Relaxed structures from a DFT study of Cu on Ga's site at the Ga core of the perfect 60° dislocation in GaAs (F-43m)

They can include metastable forms and reference structures, such as a clean host or a free molecule. Learned potentials proposed many of the starting structures, and made any amorphous part.

The defect in the dipole's cell (As288CuGa287, charge -2), relaxed in r2SCAN:
576
Lattice="18.9511 -19.7375 -0.8986 22.6495 19.7375 0.508 0 0 16.0337" pbc="T T T"
As 24.841 -0.445 -0.226
Ga 27.074 0.497 -0.201
As 23.023 -3.703 0.01
Ga 18.34 -2.884 -0.002
Ga 23.183 -6.165 0.147
As 16.101 -3.755 0.085
Ga 25.351 -2.897 0.083
As 20.64 -16.861 0.21
Ga 23.021 -16.022 0.207
As 23.19 -13.556 0.236
As 25.613 -10.265 0.233
Ga 20.926 -9.451 0.223
As 20.874 -6.993 0.162
As 27.971 -6.893 0.223
Ga 16.268 -6.196 0.223
Ga 16.109 -16.045 0.27
As 16.271 -13.588 0.327
Ga 25.555 -12.752 0.252
Ga 18.574 -12.744 0.266
As 18.621 -10.288 0.267
Ga 27.959 -9.402 0.274
Ga 30.315 -5.912 0.269
As 30.301 -3.4 0.3
Ga 14.067 -9.483 0.386
As 14.012 -7.061 0.39
Ga 11.646 -3.019 0.415
As 11.139 -0.644 0.384
As 11.784 -10.293 0.512
Ga 32.793 -2.782 0.472
Ga 9.474 -6.371 0.621
As 7.162 -7.051 0.725
As 9.471 -3.988 0.744
As 40.417 -0.439 0.665
As 33.471 -0.346 0.744
Ga 35.87 0.426 0.698
As 36.451 2.853 0.84
Ga 5.168 -2.856 0.876
Ga 1.187 0.44 1.048
Ga 32.132 3.958 1.011
Ga 34.44 7.037 0.962
As 5.706 -0.438 1.073
Ga 8.134 0.334 1.067
As 8.821 2.747 1.138
As 29.905 3.095 1.137
As 32.129 6.351 1.061
Ga 27.56 7.073 1.241
Ga 29.813 10.278 1.165
Ga 11.36 3.46 1.266
As 11.316 6.009 1.252
Ga 13.655 6.933 1.328
As 13.657 9.45 1.279
As 27.521 9.495 1.258
Ga 16.001 10.277 1.349
Ga 25.33 13.589 1.341
Ga 25.447 3.744 1.408
As 18.408 6.149 1.409
As 25.31 6.191 1.351
Ga 20.714 6.979 1.403
As 20.67 9.442 1.377
Ga 22.973 10.28 1.351
As 23.027 12.738 1.381
As 16.062 12.762 1.357
Ga 18.418 13.557 1.397
As 25.502 16.041 1.42
As 14.447 -0.544 1.547
As 16.256 2.833 1.464
As 23.212 2.852 1.502
Ga 18.561 3.682 1.492
As 18.615 16.021 1.46
Ga 20.984 16.86 1.467
Ga 16.68 0.383 1.669
Ga 23.638 0.405 1.729
As 28.263 -0.46 1.768
As 21.37 -0.444 1.75
As 19.52 -3.718 2.024
Ga 21.802 -2.89 1.985
As 26.701 -3.6 2.068
Ga 14.935 -2.93 2.072
Ga 30.19 0.87 2.09
Ga 19.526 -16.027 2.222
Ga 22.035 -12.733 2.241
As 22.091 -10.271 2.229
Ga 24.421 -9.442 2.224
As 17.42 -7.016 2.228
As 24.393 -6.976 2.161
Ga 19.7 -6.173 2.159
Ga 26.704 -6.053 2.183
Cu 28.97 -2.783 2.167
As 17.192 -16.89 2.26
As 19.705 -13.568 2.263
Ga 15.174 -12.736 2.346
As 29.121 -10.304 2.293
Ga 17.481 -9.463 2.276
As 31.471 -6.87 2.309
As 15.197 -10.3 2.375
Ga 12.871 -6.267 2.412
As 12.751 -3.853 2.399
Ga 10.637 -9.525 2.539
Ga 33.843 -6.107 2.454
As 33.99 -3.627 2.502
As 10.614 -7.125 2.598
Ga 36.415 -2.874 2.567
As 36.953 -0.44 2.685
Ga 39.33 0.412 2.677
Ga 6.073 -6.208 2.754
Ga 8.461 -3.094 2.791
Ga 32.512 0.707 2.788
As 6.158 -3.776 2.855
Ga 35.447 3.774 2.863
As 35.534 6.201 2.944
As 2.265 -0.414 3.046
As 33.161 3.062 2.981
As 9.049 -0.726 3.094
Ga 4.643 0.439 3.075
As 5.202 2.866 3.107
Ga 7.652 3.628 3.137
Ga 30.993 7.109 3.088
As 30.964 9.513 3.146
Ga 28.756 3.891 3.154
As 7.761 6.119 3.161
As 28.716 6.304 3.225
Ga 10.141 6.908 3.233
As 12.67 2.708 3.309
As 24.112 9.456 3.348
Ga 12.489 10.349 3.259
Ga 26.393 10.305 3.278
As 26.425 12.742 3.328
Ga 13.147 0.237 3.429
As 26.586 2.917 3.419
Ga 14.993 3.638 3.424
As 14.881 6.123 3.356
As 21.884 6.156 3.412
Ga 17.209 6.967 3.399
Ga 24.162 7.006 3.361
As 17.18 9.444 3.363
Ga 19.508 10.264 3.381
As 19.57 12.729 3.398
Ga 21.897 13.564 3.395
Ga 24.427 16.889 3.44
As 19.77 2.853 3.522
Ga 22.047 3.697 3.49
As 22.094 16.022 3.46
As 17.903 -0.448 3.721
Ga 20.168 0.404 3.712
Ga 27.065 0.49 3.662
As 24.834 -0.442 3.773
As 23.014 -3.705 4.024
Ga 18.34 -2.883 4.007
Ga 25.34 -2.901 3.963
Ga 23.184 -6.166 4.142
As 16.102 -3.755 4.095
As 30.335 -3.414 4.118
As 20.64 -16.861 4.218
Ga 23.021 -16.022 4.215
As 23.19 -13.556 4.244
As 25.614 -10.265 4.236
Ga 20.926 -9.452 4.23
As 20.874 -6.993 4.172
As 27.973 -6.892 4.199
Ga 16.268 -6.196 4.232
Ga 16.109 -16.045 4.277
As 16.271 -13.588 4.336
Ga 25.556 -12.752 4.259
Ga 18.574 -12.744 4.274
As 18.621 -10.288 4.276
Ga 27.96 -9.401 4.274
Ga 30.321 -5.924 4.291
Ga 14.067 -9.484 4.395
As 14.012 -7.061 4.399
Ga 11.646 -3.019 4.424
As 11.139 -0.644 4.394
As 11.783 -10.294 4.52
Ga 32.795 -2.789 4.518
Ga 9.474 -6.371 4.63
As 7.162 -7.052 4.734
As 40.417 -0.438 4.671
As 33.483 -0.348 4.738
Ga 35.877 0.426 4.698
As 9.471 -3.988 4.753
As 36.451 2.854 4.846
Ga 5.168 -2.855 4.884
Ga 32.131 3.957 5.012
Ga 34.439 7.036 4.969
As 5.706 -0.438 5.081
Ga 8.134 0.334 5.075
Ga 1.187 0.44 5.056
As 8.821 2.747 5.146
As 29.894 3.104 5.15
As 32.127 6.35 5.069
Ga 27.562 7.069 5.246
Ga 29.813 10.277 5.173
Ga 11.36 3.46 5.274
As 11.316 6.009 5.258
Ga 13.654 6.933 5.335
As 13.657 9.45 5.283
As 27.522 9.492 5.265
Ga 25.33 13.589 5.349
Ga 25.448 3.741 5.416
As 18.408 6.149 5.417
As 25.311 6.189 5.363
Ga 20.714 6.979 5.412
As 20.67 9.441 5.385
Ga 16.001 10.278 5.358
Ga 22.973 10.28 5.36
As 23.027 12.738 5.389
As 16.062 12.763 5.361
Ga 18.418 13.557 5.406
As 25.501 16.042 5.428
As 16.256 2.833 5.472
As 23.213 2.854 5.511
Ga 18.561 3.682 5.5
As 18.613 16.022 5.462
Ga 20.983 16.86 5.473
As 14.447 -0.544 5.555
Ga 16.68 0.384 5.678
Ga 23.637 0.409 5.727
As 21.371 -0.443 5.759
As 28.268 -0.381 5.752
As 19.52 -3.717 6.037
Ga 21.8 -2.887 5.993
As 26.624 -3.651 6.05
Ga 14.935 -2.93 6.082
Ga 29.002 -2.801 6.078
Ga 30.253 0.884 6.06
Ga 19.529 -16.025 6.23
Ga 22.038 -12.731 6.248
As 22.095 -10.266 6.236
Ga 24.428 -9.443 6.229
As 17.421 -7.015 6.237
As 24.398 -6.971 6.165
Ga 19.701 -6.172 6.167
Ga 26.733 -6.123 6.18
As 17.194 -16.888 6.267
As 19.708 -13.566 6.271
As 29.121 -10.308 6.297
Ga 17.482 -9.462 6.285
As 31.484 -6.891 6.316
Ga 15.176 -12.735 6.354
As 15.197 -10.299 6.384
Ga 12.87 -6.267 6.421
As 12.751 -3.853 6.408
Ga 10.637 -9.525 6.547
Ga 33.855 -6.121 6.468
As 34.021 -3.639 6.511
As 10.613 -7.126 6.606
Ga 36.441 -2.873 6.579
As 36.959 -0.437 6.691
Ga 39.336 0.415 6.684
Ga 6.073 -6.208 6.762
Ga 8.46 -3.094 6.799
Ga 32.559 0.712 6.778
As 6.158 -3.776 6.862
Ga 35.452 3.778 6.869
As 33.163 3.073 6.987
As 35.535 6.204 6.952
As 9.048 -0.727 7.102
As 2.265 -0.414 7.054
Ga 4.644 0.438 7.083
As 5.201 2.865 7.115
Ga 7.652 3.626 7.145
Ga 30.993 7.108 7.096
Ga 28.758 3.895 7.172
As 7.761 6.117 7.169
As 28.714 6.306 7.235
Ga 10.141 6.904 7.24
As 30.963 9.512 7.154
As 12.669 2.707 7.317
Ga 12.494 10.33 7.271
Ga 26.393 10.303 7.286
As 26.425 12.741 7.335
Ga 13.147 0.236 7.437
As 26.596 2.902 7.426
Ga 14.992 3.637 7.432
As 14.88 6.122 7.363
As 21.884 6.155 7.421
Ga 17.209 6.965 7.407
Ga 24.163 7.004 7.371
As 17.181 9.442 7.37
As 24.112 9.455 7.357
Ga 19.509 10.263 7.389
As 19.572 12.728 7.406
Ga 21.899 13.564 7.403
Ga 24.427 16.889 7.447
As 19.77 2.853 7.53
Ga 22.047 3.695 7.5
As 22.094 16.023 7.466
As 17.904 -0.448 7.73
Ga 20.169 0.404 7.722
Ga 27.062 0.477 7.713
As 24.833 -0.44 7.783
As 23.03 -3.707 8.027
Ga 18.34 -2.883 8.018
Ga 25.349 -2.881 8.015
As 16.101 -3.755 8.105
As 20.641 -16.86 8.226
Ga 23.021 -16.023 8.223
As 25.611 -10.269 8.246
Ga 20.93 -9.45 8.238
As 20.88 -6.991 8.18
As 27.966 -6.914 8.22
Ga 16.269 -6.196 8.241
Ga 23.192 -6.17 8.154
As 30.348 -3.441 8.213
Ga 16.114 -16.042 8.285
As 16.273 -13.586 8.344
As 23.189 -13.556 8.252
Ga 25.555 -12.757 8.268
Ga 18.576 -12.742 8.283
As 18.624 -10.286 8.284
Ga 27.961 -9.427 8.285
Ga 30.317 -5.99 8.291
Ga 14.067 -9.484 8.403
As 14.012 -7.061 8.407
Ga 11.644 -3.019 8.432
As 11.138 -0.644 8.402
As 11.783 -10.294 8.529
Ga 32.871 -2.76 8.511
Ga 9.473 -6.372 8.638
As 7.161 -7.052 8.742
As 40.42 -0.437 8.68
As 33.491 -0.327 8.749
Ga 35.897 0.432 8.708
As 9.47 -3.988 8.761
Ga 5.168 -2.856 8.892
As 36.453 2.86 8.854
Ga 32.133 3.959 9.023
Ga 34.44 7.036 8.978
As 5.705 -0.439 9.089
Ga 8.133 0.333 9.084
Ga 1.189 0.441 9.064
As 32.128 6.351 9.078
As 8.821 2.746 9.155
As 29.896 3.107 9.164
Ga 29.812 10.276 9.181
Ga 11.359 3.457 9.282
As 11.316 6.007 9.266
Ga 13.656 6.925 9.345
Ga 27.56 7.07 9.257
As 13.661 9.441 9.295
As 27.521 9.492 9.274
Ga 25.453 3.728 9.429
As 18.408 6.148 9.424
As 25.314 6.179 9.369
Ga 20.715 6.977 9.42
As 20.671 9.44 9.392
Ga 16.006 10.269 9.368
Ga 22.973 10.281 9.368
As 23.028 12.738 9.396
As 16.07 12.755 9.373
Ga 18.426 13.554 9.415
Ga 25.331 13.589 9.356
As 25.502 16.041 9.435
As 16.255 2.832 9.48
As 23.215 2.851 9.521
Ga 18.56 3.681 9.509
As 18.625 16.019 9.474
Ga 20.993 16.861 9.483
As 14.447 -0.544 9.563
Ga 16.679 0.383 9.685
As 21.374 -0.445 9.768
As 28.273 -0.369 9.794
Ga 23.639 0.407 9.752
As 19.529 -3.717 10.042
Ga 21.813 -2.887 10.005
As 26.617 -3.655 10.085
Ga 14.932 -2.93 10.089
Ga 28.974 -2.782 10.149
Ga 30.263 0.896 10.084
Ga 19.53 -16.024 10.239
As 22.096 -10.266 10.246
Ga 24.429 -9.446 10.241
As 17.424 -7.014 10.245
As 24.397 -6.972 10.179
Ga 19.704 -6.172 10.176
Ga 26.731 -6.132 10.205
As 17.195 -16.887 10.276
As 19.708 -13.565 10.279
Ga 22.039 -12.731 10.258
As 29.121 -10.314 10.312
Ga 17.484 -9.461 10.293
As 31.482 -6.891 10.331
Ga 15.178 -12.734 10.363
As 15.199 -10.298 10.392
Ga 12.869 -6.267 10.429
As 12.749 -3.854 10.416
Ga 33.859 -6.125 10.473
As 34.021 -3.641 10.524
Ga 10.637 -9.525 10.556
As 10.612 -7.126 10.615
Ga 36.449 -2.871 10.586
As 36.962 -0.436 10.703
Ga 39.341 0.416 10.694
Ga 6.073 -6.209 10.771
Ga 8.459 -3.095 10.808
Ga 32.566 0.719 10.801
As 6.157 -3.776 10.871
Ga 35.456 3.781 10.88
As 33.166 3.079 10.999
As 35.537 6.206 10.961
As 9.047 -0.727 11.111
As 2.265 -0.414 11.063
Ga 4.644 0.438 11.092
As 5.201 2.865 11.124
Ga 30.993 7.108 11.106
Ga 7.652 3.625 11.154
Ga 28.758 3.896 11.19
As 7.76 6.116 11.178
As 28.714 6.307 11.245
As 30.963 9.512 11.163
As 12.669 2.707 11.326
Ga 10.142 6.898 11.251
Ga 12.494 10.322 11.278
Ga 26.392 10.305 11.294
As 26.425 12.741 11.344
Ga 13.146 0.236 11.445
As 26.597 2.9 11.443
Ga 14.993 3.634 11.441
As 14.882 6.118 11.373
As 21.884 6.153 11.429
Ga 17.211 6.962 11.416
Ga 24.163 7.002 11.377
As 17.184 9.438 11.38
As 24.112 9.453 11.363
Ga 19.511 10.26 11.397
As 19.576 12.726 11.415
Ga 21.902 13.564 11.411
As 19.769 2.852 11.538
Ga 22.047 3.693 11.512
As 22.1 16.022 11.476
Ga 24.431 16.889 11.456
As 17.904 -0.448 11.737
Ga 20.169 0.403 11.733
As 24.834 -0.441 11.804
Ga 27.065 0.478 11.771
As 23.031 -3.706 12.043
Ga 18.341 -2.883 12.023
As 16.102 -3.755 12.11
Ga 25.351 -2.879 12.065
As 20.64 -16.86 12.236
Ga 23.021 -16.023 12.232
Ga 20.93 -9.45 12.249
As 20.88 -6.99 12.189
As 27.965 -6.913 12.239
Ga 16.268 -6.196 12.248
Ga 23.191 -6.169 12.171
As 30.341 -3.435 12.229
Ga 16.115 -16.042 12.294
As 23.189 -13.556 12.262
Ga 25.555 -12.757 12.277
Ga 18.577 -12.742 12.292
As 18.624 -10.286 12.292
As 25.611 -10.269 12.258
Ga 27.961 -9.427 12.299
Ga 30.315 -5.988 12.308
As 16.273 -13.586 12.353
Ga 14.067 -9.484 12.412
As 14.012 -7.061 12.415
Ga 11.644 -3.02 12.441
As 11.138 -0.645 12.41
As 11.783 -10.293 12.537
Ga 32.873 -2.759 12.524
Ga 9.473 -6.371 12.646
As 40.418 -0.437 12.691
Ga 35.897 0.432 12.721
As 7.161 -7.052 12.751
As 9.47 -3.988 12.769
As 33.493 -0.327 12.765
Ga 5.168 -2.856 12.902
As 36.455 2.86 12.864
Ga 32.131 3.959 13.037
Ga 34.44 7.036 12.988
As 5.706 -0.439 13.098
Ga 8.133 0.333 13.093
Ga 1.188 0.441 13.074
As 32.128 6.351 13.087
As 8.821 2.746 13.164
As 29.896 3.105 13.176
Ga 29.812 10.277 13.19
Ga 11.36 3.457 13.291
As 11.316 6.006 13.277
Ga 27.559 7.072 13.266
As 13.661 9.441 13.303
As 27.52 9.494 13.282
Ga 25.448 3.736 13.441
As 18.408 6.147 13.434
As 25.311 6.184 13.376
Ga 13.656 6.925 13.352
Ga 20.715 6.977 13.428
As 20.671 9.44 13.402
Ga 16.006 10.269 13.374
Ga 22.974 10.28 13.375
As 23.028 12.737 13.406
As 16.07 12.754 13.381
Ga 18.426 13.554 13.422
Ga 25.331 13.589 13.366
As 25.502 16.041 13.445
As 16.256 2.832 13.489
As 23.213 2.849 13.53
Ga 18.561 3.681 13.518
As 18.627 16.019 13.482
Ga 20.994 16.86 13.489
As 14.447 -0.544 13.571
Ga 16.68 0.383 13.694
As 21.372 -0.444 13.776
As 28.265 -0.376 13.835
Ga 23.639 0.405 13.777
As 19.522 -3.717 14.048
Ga 21.804 -2.888 14.018
As 26.63 -3.643 14.117
Ga 14.934 -2.93 14.097
Ga 30.252 0.89 14.105
Ga 19.529 -16.025 14.248
As 24.398 -6.969 14.192
Ga 19.701 -6.172 14.185
Ga 26.732 -6.118 14.228
Ga 29.014 -2.794 14.223
As 17.194 -16.888 14.286
As 19.708 -13.565 14.288
Ga 22.038 -12.73 14.267
As 22.096 -10.266 14.255
As 29.12 -10.309 14.325
Ga 17.482 -9.461 14.302
Ga 24.428 -9.442 14.253
As 17.421 -7.015 14.252
As 31.48 -6.888 14.344
Ga 15.177 -12.734 14.372
As 15.198 -10.299 14.4
Ga 12.87 -6.267 14.437
As 12.751 -3.853 14.423
Ga 33.854 -6.12 14.476
As 34.024 -3.639 14.533
Ga 10.637 -9.525 14.565
As 10.613 -7.125 14.623
Ga 36.443 -2.873 14.59
As 36.956 -0.437 14.717
Ga 39.334 0.415 14.705
Ga 6.073 -6.208 14.78
Ga 8.46 -3.094 14.817
Ga 32.556 0.717 14.819
As 6.158 -3.776 14.88
Ga 35.455 3.78 14.89
As 33.168 3.076 15.007
As 35.537 6.205 14.97
As 9.048 -0.727 15.119
As 2.265 -0.415 15.072
Ga 4.644 0.438 15.101
As 5.201 2.865 15.132
Ga 30.992 7.109 15.116
Ga 7.652 3.626 15.163
Ga 28.753 3.899 15.201
As 7.76 6.117 15.188
As 30.964 9.513 15.172
As 12.67 2.707 15.335
As 28.714 6.31 15.252
Ga 10.141 6.903 15.26
Ga 12.493 10.331 15.283
Ga 26.393 10.305 15.304
As 26.59 2.908 15.445
Ga 14.993 3.637 15.45
As 14.881 6.122 15.382
As 21.884 6.155 15.437
Ga 17.21 6.965 15.424
Ga 24.161 7.006 15.385
As 17.181 9.441 15.389
As 24.112 9.456 15.372
Ga 19.509 10.262 15.406
As 19.573 12.728 15.425
As 26.425 12.742 15.353
Ga 21.899 13.564 15.42
Ga 13.148 0.236 15.454
As 19.769 2.852 15.547
Ga 22.047 3.696 15.519
As 22.095 16.023 15.486
Ga 24.428 16.889 15.465
As 17.902 -0.448 15.745
Ga 20.168 0.403 15.741
